PBE+D3(BJ) predicts that Bi2TeI (space group R-3m, no. 166) ((0001) in-plane biaxial strain of -3.6%) has a strain energy of 15.01 meV per atom and an avg. in-plane stress (+ = tension) of -1.909 GPa.
GGA-PBEsol predicts that WZr (space group Cmmm, no. 65) has a V/N of 18 Å^3/atom.
r²SCANh gives Na3PaF8 (sodium octafluoroprotactinate(V)) (space group I4/mmm, no. 139) a calculated minimum direct band gap of 6.107 eV.
GGA-PBE gives CoNi3Ge2Si2 (space group Pm) (-1.5% biaxial strain in the (001) plane) a largest Ge–ligand distance in the first coordination shell of 2.679 angstrom and a lattice strain perpendicular to the (001) planes of 1.493 %.
revTPSS gives RuPbO3 (space group Pm-3m, no. 221) a density of states within about 0.2 eV of the Fermi energy of 0.406 states/eV per atom, a degree of spin polarisation around EF of -23.76 % and a maximum atom-resolved spin moment of 1.213 μ_B.
MACE-MPA-0 (machine-learned potential) predicts that LuYAu6 (space group R-3m) has a heat of formation of -0.7 eV per atom.
HSE06@PBE predicts that SnSi4C5 (space group P3m1) (+2% uniaxial strain along [0001]) has a calculated electronic band gap of 1.7 eV.
SevenNet-l3i5 (machine-learned potential) gives marcasite-type RuAs2 (space group Pnnm) (-0.75% uniaxial strain along [010]) a lowest zone-centre optic mode frequency (negative when imaginary) of 83.29 cm⁻¹.
GFN1-xTB (tight binding) predicts that Al5P3As2 (space group Imm2, no. 44) has a Debye temperature derived from elastic moduli of 409.3 K.
r²SCAN gives Be4Te3Se (space group P-43m, no. 215) a hole effective mass (harmonic mean over directions) of 0.301 m_0.
HSE06@PBE gives an atomically thin sheet of GaS (gallium(II) sulfide) (uniaxial ε = -1.6% along the shortest lattice translation) a calculated minimum direct band gap of 3.847 eV.
GFN1-xTB (tight binding) gives AlB7N8 (space group Fmm2, no. 42) (remark: doubtful: it relaxed to a cell whose proportions differ from the given one's by over 8%) a V/N of 10 Å^3/atom.
PET-OMat-S (machine-learned potential) predicts that V3TiO8 (space group Cm, no. 8) ((001) in-plane biaxial strain of -1.2%) has a V/N of 12 Å^3/atom.
LDA predicts that InAl2P2As (space group P3m1) has a CBM effective mass of 0.34 m_0.
PET-OMat-S (machine-learned potential) predicts that TiPtSe4 (space group P2/m) (remark: doubtful: it includes the strain energy of another functional's geometry) has a heat of formation of -0.7 eV per atom.
GGA-PBEsol predicts that monoclinic rubidium tantalate (+2.4% axial strain in the [010] direction) has a largest O–ligand distance in the first coordination shell of 2.083 angstrom and a mean strain normal to the load axis of -0.733 %.
HSE06@PBE predicts that PbZrO3 (PZO) (space group Amm2, no. 38) (+1.6% biaxial (010) strain at constant perpendicular cell length) has a calculated electronic band gap of 3.7 eV.
GGA-PBE gives Zr2Hf2N3 (space group R3m, no. 160) (-2.25% biaxial (10-10) strain at constant perpendicular cell length) a mean nearest-neighbour (NN) spacing of 2.230 angstrom, a min. N–1NN distance of 2.191 angstrom and a largest N–ligand distance in the first coordination shell of 2.309 angstrom.
GGA-PBEsol gives CuNa2KO2 (space group I4mm, no. 107) a static dielectric constant of 9.
In experiments on SiC (2H, P63mc) at ambient pressure, the band gap is 3.3 eV. HSE predicts that wurtzite silicon carbide (at 5 gigapascals) has a calculated electronic band gap of 3.2 eV.
GGA-PBEsol gives RuNbO4 (space group Cmmm) (+1% biaxial strain in the (001) plane) a V/N of 11 Å^3/atom.
GGA-PBEsol predicts that Mo2NbW (space group C2/m, no. 12) has a ρ_calc of 12.25 g cm⁻³, a mean nearest-neighbour (NN) spacing of 2.736 angstrom, a lattice parameter a of 5.499 angstrom, a b lattice parameter of 8.925 angstrom, a c-axis length of 2.749 angstrom and a lattice angle β of the conventional cell of 109.6 degrees.
LDA predicts that CdP4 (cadmium tetraphosphide) (space group P41212, no. 92) has a CBM effective mass of 0.88 m_0.
GGA-PBEsol gives B6N5P (space group R3, no. 146) ((0001) in-plane biaxial strain of -2.4%) a V/N of 7 Å^3/atom.